Calculated properties

| formula | space group | theory | result | observed |
|---|---|---|---|---|
| ZnSnAsP | No. 9 | G0W0 from r²SCAN | electrons' onset of fast impact ionisation by G0W0 5.11 eV; calculated band gap by G0W0, as the ionisation rates use it 1.20 eV; holes' onset of fast impact ionisation by G0W0 4.2 eV; lifetime of electrons 15 eV above the conduction bottom by G0W0 0.50 fs | - |
| Y4Zr3O12 (yttrium zirconium oxide) | No. 2 | G0W0 from r²SCAN | electrons' onset of fast impact ionisation by G0W0 9.17 eV; calculated band gap by G0W0, as the ionisation rates use it 6.43 eV; holes' onset of fast impact ionisation by G0W0 15.7 eV; lifetime of electrons 15 eV above the conduction bottom by G0W0 1.06 fs | - |
| In2TeSe | P-6m2 | G0W0 from r²SCAN | electrons' onset of fast impact ionisation by G0W0 4.93 eV; calculated band gap by G0W0, as the ionisation rates use it 0.90 eV; holes' onset of fast impact ionisation by G0W0 4.2 eV; lifetime of electrons 15 eV above the conduction bottom by G0W0 0.51 fs | - |
| In3AsP2 | No. 9 | G0W0 from r²SCAN | electrons' onset of fast impact ionisation by G0W0 5.72 eV; calculated band gap by G0W0, as the ionisation rates use it 0.99 eV; holes' onset of fast impact ionisation by G0W0 4.3 eV; lifetime of electrons 15 eV above the conduction bottom by G0W0 0.49 fs | - |
| ordered In1.5Ga0.5O3 | No. 148 | G0W0 from r²SCAN | electrons' onset of fast impact ionisation by G0W0 11.26 eV; calculated band gap by G0W0, as the ionisation rates use it 3.38 eV; holes' onset of fast impact ionisation by G0W0 11.5 eV; lifetime of electrons 15 eV above the conduction bottom by G0W0 2.94 fs | - |
| skutterudite Sn3Ir2S3 | - | G0W0 from r²SCAN | electrons' onset of fast impact ionisation by G0W0 4.01 eV; calculated band gap by G0W0, as the ionisation rates use it 1.30 eV; holes' onset of fast impact ionisation by G0W0 4.3 eV; lifetime of electrons 15 eV above the conduction bottom by G0W0 0.57 fs | - |
| Ag2HgSiSeS3 | No. 31 | G0W0 from r²SCAN | electrons' onset of fast impact ionisation by G0W0 6.82 eV; holes' onset of fast impact ionisation by G0W0 5.1 eV; lifetime of electrons 15 eV above the conduction bottom by G0W0 0.69 fs; calculated band gap by G0W0, as the ionisation rates use it 1.53 eV | - |
| ordered In0.75Al0.25Sb | No. 215 | G0W0 from r²SCAN | electrons' onset of fast impact ionisation by G0W0 4.57 eV; calculated band gap by G0W0, as the ionisation rates use it 0.81 eV; holes' onset of fast impact ionisation by G0W0 3.7 eV; lifetime of electrons 15 eV above the conduction bottom by G0W0 0.45 fs | - |
| monoclinic ZrMo2O8 | No. 15 | G0W0 from r²SCAN | electrons' onset of fast impact ionisation by G0W0 8.5 eV; calculated band gap by G0W0, as the ionisation rates use it 4.77 eV; holes' onset of fast impact ionisation by G0W0 16.9 eV; lifetime of electrons 15 eV above the conduction bottom by G0W0 1.22 fs | - |
| Ba7Mo4O19 (barium molybdenum oxide) | No. 12 | G0W0 from r²SCAN | electrons' onset of fast impact ionisation by G0W0 9.96 eV; calculated band gap by G0W0, as the ionisation rates use it 3.99 eV; holes' onset of fast impact ionisation by G0W0 10.0 eV; lifetime of electrons 15 eV above the conduction bottom by G0W0 1.35 fs | - |
| In2S3 (indium sulfide) | No. 167 | G0W0 from r²SCAN | electrons' onset of fast impact ionisation by G0W0 5.98 eV; calculated band gap by G0W0, as the ionisation rates use it 1.54 eV; holes' onset of fast impact ionisation by G0W0 3.4 eV; lifetime of electrons 15 eV above the conduction bottom by G0W0 0.67 fs | In2S3 (β, I41/amd): band gap 2.1 eV (indirect) |
| Pb4ZrTi3O12 (lead zirconium titanium oxide) | No. 107 | G0W0 from r²SCAN | electrons' onset of fast impact ionisation by G0W0 8.21 eV; calculated band gap by G0W0, as the ionisation rates use it 3.83 eV; holes' onset of fast impact ionisation by G0W0 6.7 eV; lifetime of electrons 15 eV above the conduction bottom by G0W0 0.77 fs | - |
| InAl2N3 | Cmc21 | G0W0 from r²SCAN | electrons' onset of fast impact ionisation by G0W0 10.1 eV; holes' onset of fast impact ionisation by G0W0 11.7 eV; lifetime of electrons 15 eV above the conduction bottom by G0W0 1.41 fs; calculated band gap by G0W0, as the ionisation rates use it 3.91 eV | - |
| YSCl | Pmmn | G0W0 from r²SCAN | electrons' onset of fast impact ionisation by G0W0 7.37 eV; calculated band gap by G0W0, as the ionisation rates use it 4.78 eV; holes' onset of fast impact ionisation by G0W0 11.1 eV; lifetime of electrons 15 eV above the conduction bottom by G0W0 0.78 fs | - |
| MgHg2Te3 (magnesium mercury telluride) | No. 9 | G0W0 from r²SCAN | electrons' onset of fast impact ionisation by G0W0 5.58 eV; calculated band gap by G0W0, as the ionisation rates use it 1.21 eV; holes' onset of fast impact ionisation by G0W0 3.6 eV; lifetime of electrons 15 eV above the conduction bottom by G0W0 0.54 fs | - |
| Sn2Sb2Te4S | No. 164 | G0W0 from r²SCAN | electrons' onset of fast impact ionisation by G0W0 3.13 eV; calculated band gap by G0W0, as the ionisation rates use it 0.39 eV; holes' onset of fast impact ionisation by G0W0 3.2 eV; lifetime of electrons 15 eV above the conduction bottom by G0W0 0.42 fs | - |
| Ca3Nb4O12F2 | R-3m | G0W0 from r²SCAN | electrons' onset of fast impact ionisation by G0W0 7.83 eV; calculated band gap by G0W0, as the ionisation rates use it 4.52 eV; holes' onset of fast impact ionisation by G0W0 16.5 eV; lifetime of electrons 15 eV above the conduction bottom by G0W0 1.21 fs | - |
| InAlO3 (indium aluminum oxide) | No. 194 | G0W0 from r²SCAN | electrons' onset of fast impact ionisation by G0W0 13.02 eV; calculated band gap by G0W0, as the ionisation rates use it 4.83 eV; holes' onset of fast impact ionisation by G0W0 11.9 eV; lifetime of electrons 15 eV above the conduction bottom by G0W0 4.83 fs | - |
| Zn4TeS3 | P-43m | G0W0 from r²SCAN | electrons' onset of fast impact ionisation by G0W0 8.23 eV; calculated band gap by G0W0, as the ionisation rates use it 2.60 eV; holes' onset of fast impact ionisation by G0W0 10.8 eV; lifetime of electrons 15 eV above the conduction bottom by G0W0 0.69 fs | - |
| CdI2-type SiS2 | No. 164 | G0W0 from r²SCAN | electrons' onset of fast impact ionisation by G0W0 8.14 eV; calculated band gap by G0W0, as the ionisation rates use it 2.74 eV; holes' onset of fast impact ionisation by G0W0 4.5 eV; lifetime of electrons 15 eV above the conduction bottom by G0W0 0.85 fs | - |
| ScInF6 | R-3 | G0W0 from r²SCAN | electrons' onset of fast impact ionisation by G0W0 12.97 eV; calculated band gap by G0W0, as the ionisation rates use it 10.42 eV; lifetime of electrons 15 eV above the conduction bottom by G0W0 5.53 fs | - |
| BeP2N4 | Fd-3m | G0W0 from r²SCAN | electrons' onset of fast impact ionisation by G0W0 12.21 eV; calculated band gap by G0W0, as the ionisation rates use it 5.75 eV; holes' onset of fast impact ionisation by G0W0 8.6 eV; lifetime of electrons 15 eV above the conduction bottom by G0W0 3.41 fs | - |
| K2SnTe5 | I4/mcm | G0W0 from r²SCAN | electrons' onset of fast impact ionisation by G0W0 5.27 eV; calculated band gap by G0W0, as the ionisation rates use it 1.10 eV; holes' onset of fast impact ionisation by G0W0 2.8 eV; lifetime of electrons 15 eV above the conduction bottom by G0W0 0.48 fs | - |
| TiSb12O20 | I23 | G0W0 from r²SCAN | electrons' onset of fast impact ionisation by G0W0 6.91 eV; calculated band gap by G0W0, as the ionisation rates use it 3.74 eV; holes' onset of fast impact ionisation by G0W0 6.2 eV; lifetime of electrons 15 eV above the conduction bottom by G0W0 0.74 fs | - |
| HfSnO4 (hafnium tin oxide) | No. 13 | G0W0 from r²SCAN | electrons' onset of fast impact ionisation by G0W0 10.09 eV; calculated band gap by G0W0, as the ionisation rates use it 5.74 eV; holes' onset of fast impact ionisation by G0W0 16.0 eV; lifetime of electrons 15 eV above the conduction bottom by G0W0 1.86 fs | - |
| ordered MoSe1.5S0.5 | No. 156 | G0W0 from r²SCAN | electrons' onset of fast impact ionisation by G0W0 4.54 eV; calculated band gap by G0W0, as the ionisation rates use it 1.17 eV; holes' onset of fast impact ionisation by G0W0 4.0 eV; lifetime of electrons 15 eV above the conduction bottom by G0W0 0.51 fs | - |
| CdVO3Cl | Pnma | G0W0 from r²SCAN | electrons' onset of fast impact ionisation by G0W0 8.89 eV; calculated band gap by G0W0, as the ionisation rates use it 4.61 eV; holes' onset of fast impact ionisation by G0W0 13.8 eV; lifetime of electrons 15 eV above the conduction bottom by G0W0 1.37 fs | - |
| rutile SnO2 | No. 136 | G0W0 from r²SCAN | electrons' onset of fast impact ionisation by G0W0 12.92 eV; calculated band gap by G0W0, as the ionisation rates use it 3.41 eV; holes' onset of fast impact ionisation by G0W0 7.7 eV; lifetime of electrons 15 eV above the conduction bottom by G0W0 5.74 fs | band gap 3.6 eV (rutile, single crystal) |
| KInAl2Te4 (potassium indium aluminum telluride) | No. 97 | G0W0 from r²SCAN | electrons' onset of fast impact ionisation by G0W0 5.43 eV; calculated band gap by G0W0, as the ionisation rates use it 3.09 eV; holes' onset of fast impact ionisation by G0W0 4.0 eV; lifetime of electrons 15 eV above the conduction bottom by G0W0 0.47 fs | - |
| Sr7W4O19 (strontium tungsten oxide) | No. 12 | G0W0 from r²SCAN | electrons' onset of fast impact ionisation by G0W0 9.67 eV; calculated band gap by G0W0, as the ionisation rates use it 4.78 eV; holes' onset of fast impact ionisation by G0W0 14.6 eV; lifetime of electrons 15 eV above the conduction bottom by G0W0 1.36 fs | - |
| SrSn3S4 (strontium tin sulfide) | No. 166 | G0W0 from r²SCAN | electrons' onset of fast impact ionisation by G0W0 4.52 eV; calculated band gap by G0W0, as the ionisation rates use it 0.71 eV; holes' onset of fast impact ionisation by G0W0 4.5 eV; lifetime of electrons 15 eV above the conduction bottom by G0W0 0.43 fs | - |
| ZrTe2O8 | No. 15 | G0W0 from r²SCAN | electrons' onset of fast impact ionisation by G0W0 8.24 eV; calculated band gap by G0W0, as the ionisation rates use it 3.48 eV; holes' onset of fast impact ionisation by G0W0 6.2 eV; lifetime of electrons 15 eV above the conduction bottom by G0W0 2.33 fs | - |